Computed values

At the hybrid DFT (HSE06) level, Ir on Zn's site in wurtzite ZnO (P63mc) (net spin 1 μB at charge +2 and 2 μB at charge +1) (remark: such values missed their lab check) shows an E(q = +2, R_eq of q = +1) − E(q = +2, R_eq of q = +2) of 1.04 eV, a S (q = +2, from the q = +1 geometry) of 31, a 1D effective phonon energy ħΩ, charge +2, +2/+1 CCD of 30 meV, an E(q = +1, R_eq of q = +2) − E(q = +1, R_eq of q = +1) of 1.08 eV, a S (q = +1, from the q = +2 geometry) of 34 and a 1D effective phonon energy ħΩ, charge +1, +2/+1 CCD of 28 meV.
According to HISS, a nitrogen–oxygen defect pair (N(C)–O(C)) in 4H-SiC (hk configuration on the C sublattice, M = 1 μB (q = 0) and 0 μB (q = -1), metastable geometry in the 0 charge state) (remark: one charge is never the lowest (negative U); it has rearranged away from the named sites; such values missed their lab check) has an E(q = 0, R_eq of q = -1) − E(q = 0, R_eq of q = 0) of 0.67 eV.
According to DD-r2SCAN, Al on Hf's site next to a vacancy of O in monoclinic HfO2 (P21/c) (on the O site with 4 Hf neighbours at a mean 2.20 Å, net spin 0 μB at charge -1 and 1 μB at charge -2) (remark: the pair isn't bound at some charges; such values missed their lab check) has an E(q = -1, R_eq of q = -2) − E(q = -1, R_eq of q = -1) of 0.93 eV, a S (q = -1, from the q = -2 geometry) of 25, a 1D effective phonon energy ħΩ, charge -1, -1/-2 CCD of 29 meV and a 1D effective phonon energy ħΩ, charge -2, -1/-2 CCD of 28 meV.
At the HISS level, a boron–oxygen defect pair (B(Si)–O(N)) in β-Si3N4 (P63/m) (on N bonded to 3 Si at 1.73 Å on average, magnetization 0 μB per cell at charge 0 and 1 μB per cell at charge -1) (remark: one charge is never the lowest (negative U); from an extrapolated curve; such values missed their lab check) shows an E(q = -1, R_eq of q = 0) − E(q = -1, R_eq of q = -1) of 0.98 eV and a S (q = -1, from the q = 0 geometry) of 12.
At the DFT (r2SCAN) level, a gold–germanium defect pair (Au(Si)–Ge(Si)) in diamond cubic Si (Fd-3m) (total magnetic moment 2 μB for q = +1 and 3 μB for q = 0) (remark: the spin is unsure; such values missed their lab check) shows an E(q = +1, R_eq of q = 0) − E(q = +1, R_eq of q = +1) of 0.04 eV, a S (q = +1, from the q = 0 geometry) of 2.1, a 1D effective phonon energy ħΩ, charge +1, +1/0 CCD of 18 meV, an E(q = 0, R_eq of q = +1) − E(q = 0, R_eq of q = 0) of 0.06 eV, a S (q = 0, from the q = +1 geometry) of 3.0 and a 1D effective phonon energy ħΩ, charge 0, +1/0 CCD of 20 meV.
According to HISS, iron replacing hafnium (Fe(Hf)) in HfSiO4 (I41/amd) (spin state with total moment 7 μB for defect charge +1 and 6 μB for defect charge 0, metastable form of the defect at charge 0) (remark: from an extrapolated curve; such values missed their lab check) has an E(q = +1, R_eq of q = 0) − E(q = +1, R_eq of q = +1) of 1.48 eV and a S (q = +1, from the q = 0 geometry) of 41.
According to DD-r2SCAN, vanadium replacing boron in c-BAs (spin state with total moment 2 μB for defect charge 0 and 3 μB for defect charge -1, metastable form of the defect at charge -1) (remark: such values missed their lab check) has an E(q = 0, R_eq of q = -1) − E(q = 0, R_eq of q = 0) of 0.24 eV, a S (q = 0, from the q = -1 geometry) of 16, a 1D effective phonon energy ħΩ, charge 0, 0/-1 CCD of 15 meV, an E(q = -1, R_eq of q = 0) − E(q = -1, R_eq of q = -1) of 0.21 eV, a S (q = -1, from the q = 0 geometry) of 15 and a 1D effective phonon energy ħΩ, charge -1, 0/-1 CCD of 14 meV.
According to HISS, a vacancy on the oxygen sublattice (V(O)) in alpha-SnO (total magnetic moment 0 μB for q = +2 and 1 μB for q = +1) (remark: one charge is never the lowest (negative U); such values missed their lab check) has an E(q = +2, R_eq of q = +1) − E(q = +2, R_eq of q = +2) of 0.71 eV, a S (q = +2, from the q = +1 geometry) of 38, a 1D effective phonon energy ħΩ, charge +2, +2/+1 CCD of 16 meV and a 1D effective phonon energy ħΩ, charge +1, +2/+1 CCD of 16 meV.